Calculated properties

When ordered CdTe$_{0.75}$Se$_{0.25}$ (space group P$\bar{4}$3m) is calculated with r2SCAN meta-GGA, the temperature coefficient of the band gap at 300 K is -0.29 meV/K, the energy gap shift due to zero-point motion is -45 meV, the E$_{g}$(300 K) − E$_{g}$(static lattice) is -112 meV, the E$_{g}$(300 K) − E$_{g}$(0 K) is -67 meV and the mean ε$_{∞}$ is 7.30. We ran r2SCAN meta-GGA on MgCdSe2 (space group R3m) and found that its constant-volume temperature coefficient of the bandgap at 300 K is -0.58 meV/K, its electron-phonon zero-point renormalization of the band gap (fixed lattice) is -86 meV and its vibrational correction to the static bandgap at 300 K without lattice expansion is -221 meV. When SrAl$_{2}$Se$_{4}$ (space group Cccm) is calculated with r2SCAN meta-GGA, the constant-volume temperature coefficient of the bandgap at 300 K is -0.64 meV/K, the electron-phonon zero-point renormalization of the band gap (fixed lattice) is -138 meV and the vibrational correction to the static bandgap at 300 K without lattice expansion is -272 meV. When GaAlO$_{3}$ (space group R32) is calculated with r2SCAN meta-GGA, the thermal-expansion term (dE_g/dT)_TE at 300 K is -0.25 meV/K, the lattice expansion contribution to the zero-point renormalization of the band gap is -111 meV and the ΔE$_{g}$(300 K) from thermal expansion (incl. zero-point) is -148 meV. When beta-Ca$_{2}$SiO$_{4}$ is calculated with r2SCAN meta-GGA, the temperature coefficient of the band gap at 300 K is -1.65 meV/K, the energy gap shift due to zero-point motion is -892 meV, the E$_{g}$(300 K) − E$_{g}$(static lattice) is -1180 meV, the E$_{g}$(300 K) − E$_{g}$(0 K) is -288 meV and the mean ε$_{∞}$ is 3.10. When CaTaO2N (space group Pmc21) is calculated with r2SCAN meta-GGA, the temperature coefficient of the band gap at 300 K is -0.23 meV/K, the energy gap shift due to zero-point motion is -323 meV, the E$_{g}$(300 K) − E$_{g}$(static lattice) is -358 meV, the E$_{g}$(300 K) − E$_{g}$(0 K) is -35 meV and the mean ε$_{∞}$ is 6.10. We ran r2SCAN meta-GGA on BaTe$_{3}$ (space group P$\bar{4}$2$_{1}$m) and found that its constant-volume temperature coefficient of the bandgap at 300 K is -0.55 meV/K, its electron-phonon zero-point renormalization of the band gap (fixed lattice) is -62 meV and its vibrational correction to the static bandgap at 300 K without lattice expansion is -195 meV. When BaSi$_{2}$O$_{5}$ (space group Pnma) is calculated with r2SCAN meta-GGA, the constant-volume temperature coefficient of the bandgap at 300 K is -1.39 meV/K, the electron-phonon zero-point renormalization of the band gap (fixed lattice) is -662 meV and the vibrational correction to the static bandgap at 300 K without lattice expansion is -935 meV. We ran r2SCAN meta-GGA on BaSi$_{6}$N$_{8}$ (space group Imm2) and found that its thermal-expansion term (dE_g/dT)_TE at 300 K is 0.01 meV/K, its lattice expansion contribution to the zero-point renormalization of the band gap is -3 meV and its ΔE$_{g}$(300 K) from thermal expansion (incl. zero-point) is 0.00 meV. When MgGeO$_{3}$ ilmenite is calculated with r2SCAN meta-GGA, the constant-volume temperature coefficient of the bandgap at 300 K is -0.73 meV/K, the electron-phonon zero-point renormalization of the band gap (fixed lattice) is -603 meV and the vibrational correction to the static bandgap at 300 K without lattice expansion is -701 meV. When ordered ZnTe$_{0.5}$Se$_{0.5}$ (space group P$\bar{4}$m2) is calculated with r2SCAN meta-GGA, the temperature coefficient of the band gap at 300 K is -0.39 meV/K, the energy gap shift due to zero-point motion is -56 meV, the E$_{g}$(300 K) − E$_{g}$(static lattice) is -141 meV, the E$_{g}$(300 K) − E$_{g}$(0 K) is -85 meV and the mean ε$_{∞}$ is 7.20. When In$_{2}$S$_{3}$ (space group Cc) is calculated with r2SCAN meta-GGA, the constant-volume temperature coefficient of the bandgap at 300 K is -0.85 meV/K, the electron-phonon zero-point renormalization of the band gap (fixed lattice) is -141 meV and the vibrational correction to the static bandgap at 300 K without lattice expansion is -328 meV.